With LAK on r²SCAN geometries, we obtain for a Zn atom (bonded to 5 O; to 4 O without the defect; 2.38 Å from the defect) at an O vacancy holding two H (charge +2; as one H on metal and a hydroxyl; the missing O was bonded to 2 In, 1 Ga and 1 Zn; nearest metals Zn at 2.0 Å, Ga at 2.1 Å, In at 2.6 Å, In at 2.7 Å and Ga at 3.3 Å) in amorphous InGaZnO4 of low density (4.75 g/cm³) (remark: such values missed their lab check; a learned potential made the glass) a quadrupole coupling C_Q of ⁶⁷Zn of -20.7 MHz.